Calculations on L12 Pt₃In with r2SCAN yield a mass per unit volume of 17.96 g/cm^3, a decomposition energy (negative if stable) of -39 meV per atom, a cohesive energy (E_coh) of 5.27 eV atom⁻¹ and a N(E_F) of 0.78 per eV per atom. Measurements on Pt3In (Pm-3m) find a density of 18.33 g/cm³ (yixunite). With r2SCAN+rVV10, we obtain for ordered Ba₀.₀₆₂₅Sr₀.₉₃₇₅O [Im3̄m] an E_form of -3.02 eV atom⁻¹. Calculations on HfNb₂Mo [Fm3̄m] with r2SCAN yield a modulus of rigidity of 35 GPa and a Young's modulus of 98 GPa. With r2SCAN, we obtain for the DyCoSi₂(111) surface [Cmcm] (treated as non-magnetic) an E_vac − E_F of 4.28 eV. Calculations on the AuSn₈W₇O₃₂(110) surface [P1] with r2SCAN yield a specific surface energy of 0.35 J m⁻². With r2SCAN, we obtain for PtSnTe [Pca2₁] an E_form of -0.56 eV atom⁻¹. With HSE06, we obtain for BaTa₄O₆ [P4/mmm] an E_form of -2.52 eV atom⁻¹. With r2SCAN, we obtain for the (0001) surface of Pd2CuGa6 [P-3m1] a specific surface energy of 0.99 J m⁻².